CH3CH2OH(ads) → CH3CH2O(ads) + H(ads) on Ru(0001) at a C2H5 precoverage of 4.9 nm⁻², 1.02 nm² cell by RPBE//rev-vdW-DF2 (remark: the layer has a lower arrangement that the search missed; the layer rearranges into a lower form than its reference; the search may have missed a lower arrangement of the layer; any barrier to entering the layer is left out) → energy of the transition state relative to the gas-phase reactant 1.05 eV
Zn(C2H5)Cl* fragmentation step giving ZnCl* + C2H5* on an Ir(111) slab by optB88-vdW//rev-vdW-DF2 (remark: the same calculation in rev-vdW-DF2 missed its lab check) → energy of the transition state relative to the gas-phase reactant -1.26 eV
HCOOH(ads) → COOH(ads) + H(ads) on Rh(211) at a CH2CHCH2 precoverage of 2.8 nm⁻², 1.07 nm² cell by optB88-vdW//rev-vdW-DF2 (remark: the same calculation in rev-vdW-DF2 missed its lab check on clean surfaces' barriers; the layer rearranges into a higher form than its reference, and a lower one may exist; any barrier to entering the layer is left out) → energy of the transition state relative to the gas-phase reactant -0.30 eV
Mo(N(CH3)2)4(ads) → Mo(CH3NCH2)(N(CH3)2)3(ads) + H(ads) on the Mo(110) surface precovered with 5.7 CH3 per nm², 1.75 nm² cell by optB88-vdW//rev-vdW-DF2 (remark: the same calculation in rev-vdW-DF2 missed its lab check on clean surfaces' barriers; any barrier to entering the layer is left out) → energy of the transition state relative to the gas-phase reactant -0.52 eV